Calculated properties

1. thermal ALD of MoSi2 on Mo/Si-terminated tetragonal MoSi2(110) from MoI4, then SiH4, then H2, doses: 10 Pa for 2 s then 100 Pa for 10 s then 100 Pa for 10 s, with 5 s purges: a mean-field microkinetic model on r2SCAN+rVV10//rev-vdW-DF2 (worse than guessing on published processes) (remark: this model missed its lab check; growth from the precursor alone may be false; some by-products' volatility is assumed; no growth of MoSi2; that may be false, as this functional puts deposition too far uphill) net Mo GPC at 400 °C 0.12 atoms/nm², net Si GPC at 400 °C 0.24 atoms/nm²
2. thermal ALD of Mo on Mo(321) from MoCl5, then Al(CH3)3, doses: 10 Pa for 2 s then 100 Pa for 10 s, with 5 s purges: a mean-field microkinetic model on optB88-vdW//rev-vdW-DF2 (worse than guessing on published processes) (remark: this model missed its lab check; every site acts as a step edge in the model; saturation is unsure, as dense layers rebuild the surface; no growth of Mo, with solid C favoured; that may be false, as this functional puts deposition too far uphill) net Mo GPC at 100 °C 0.00 atoms/nm², net Mo GPC at 200 °C 0.00 atoms/nm², net Mo GPC at 300 °C 0.00 atoms/nm², net Mo GPC at 400 °C 0.00 atoms/nm²